{"compound": "tetragonal PaNi₂B₂", "space_group": "I4/mmm", "method": "r2SCAN meta-GGA", "E_f [eV per atom]": -0.45}
{"compound": "tetragonal Na₁₄Bi₅", "space_group": "I4̄", "method": "r2SCAN meta-GGA", "E_f [eV per atom]": -0.48}
{"compound": "Mn2WO6", "space_group": "P6322", "method": "r2SCAN+rVV10", "E_f [eV per atom]": -2.16}
{"compound": "rhombohedral Si₃B₄O₁₂", "space_group": "R3", "method": "r2SCAN meta-GGA", "E_f [eV per atom]": -2.70}
{"compound": "orthorhombic K₃OsN₃", "space_group": "Cmcm", "method": "r2SCAN+rVV10", "E_f [eV per atom]": -0.30}
{"compound": "KY2CuS4", "space_group": "Cmcm", "method": "DFT (PBE)", "E_f [eV per atom]": -1.69}
{"compound": "monoclinic FeCO₃ (iron(II) carbonate)", "space_group": "C2/c", "method": "r2SCAN+U+rVV10", "E_f [eV per atom]": -1.60, "observed": "FeCO3 (R-3c): formation enthalpy = -740.6 kJ/mol (298 K)"}
{"compound": "Sm2Mo2O7", "space_group": "I41/a", "method": "r2SCAN+U", "E_f [eV per atom]": -2.93}